Compound; Case; Theory; Result
N/Cu(111) at a coverage of 9.1 atoms/nm²; recoil ejection of N from the surface, 5.748 eV primary knock-on atom N in the topmost position, 3 N–Cu bonds to the slab, directed along the normal toward vacuum, 0.66 nm² cell, 0 K, one simulation; r²SCAN molecular dynamics; "magnetic moment from the spin density inside the N's atomic spheres at a simulation time of 6.23 fs 0.50 μB; magnetic moment from the spin density inside the N's atomic spheres at a simulation time of 13.92 fs 0.83 μB; magnetic moment from the spin density inside the N's atomic spheres at a simulation time of 24.81 fs 1.42 μB; magnetic moment from the spin density inside the N's atomic spheres at a simulation time of 37.88 fs 1.68 μB; magnetic moment from the spin density inside the N's atomic spheres at a simulation time of 60.34 fs 1.84 μB; magnetic moment from the spin density inside the N's atomic spheres at a simulation time of 88.41 fs 1.90 μB"
β-Si3N4(10-10) covered with NH2 (4.5 nm⁻²) and NH (4.5 nm⁻²); recoil ejection of N from the surface, single trajectory, N bonded to 3 Si atoms of the slab and 2.70 Å lower than the highest atom, given 17.59 eV of kinetic energy along the outward normal, 1.32 nm² supercell, T = 0 K; r²SCAN molecular dynamics; "magnetic moment from the spin density inside the N's atomic spheres at a simulation time of 47.71 fs 1.83 μB; magnetic moment from the spin density inside the N's atomic spheres at a simulation time of 59.71 fs 1.90 μB; magnetic moment from the spin density inside the N's atomic spheres at a simulation time of 71.71 fs 1.92 μB"